Calculated properties

Task: estimate the ωB97X-D3(BJ) result for gaseous Mo(CO)(NO)⁺ (triplet, cation of: carbonyl(nitrosyl)molybdenum).
Answer: net atomic charge of molybdenum in the Hirshfeld scheme 0.85 e, net Hirshfeld charge on coordinated CO 0.17 e, Hirshfeld charge on the nitrosyl ligand -0.01 e, Hirshfeld spin density on Mo 2.38, Hirshfeld spin population on the carbonyl ligand 0.16 and Hirshfeld spin population on the nitrosyl ligand -0.54

Task: estimate the r2SCAN meta-GGA result for an In atom (bonded to 6 O; 3.64 Å from the defect) at interstitial H (charge -1; as a hydroxyl; nearest metals Ga at 2.4 Å, In at 2.6 Å, In at 2.7 Å, In at 2.8 Å and In at 3.2 Å) in amorphous In-Ga-Zn oxide (In:Ga:Zn = 4:1:1) (remark: such values missed their lab check, which had only other elements; a learned potential made the glass; metals trap two of the electrons, and in HSE06 such forms are almost never as stable as charge +1; includes a lasting rearrangement of the glass).
Answer: ¹¹⁵In NMR quadrupolar coupling parameter C_Q 240 MHz and electric-field-gradient (EFG) asymmetry η 0.24

Task: estimate the harmonic transition-state theory on RPBE//rev-vdW-DF2 result for the surface reaction CHCHCHCHC* → CCHCHCHC* + H* on the Al-terminated γ-TiAl(110) surface.
Answer: log10(k_f/s⁻¹) at 200 °C 10.1, log10(k_f/s⁻¹) at 300 °C 10.7, log10(k_f/s⁻¹) at 400 °C 11.0 and log10 k_b (s⁻¹ per site, unit coverages) at 300 °C 6.0

Q: What does RPBE on r2SCAN geometries give for a single interstitial Au atom in a-Zr₆₁Ni₃₉ (initial guess: largest voids, structure relaxed, mean across sites) (remark: not checked against measurements; a learned potential made the glass)?
A: The formation energy with μ_Au = E(bulk Au) is -0.76 eV and the solution energy at the transition state of the lowest-barrier hop (bulk Au reference) is 0.09 eV.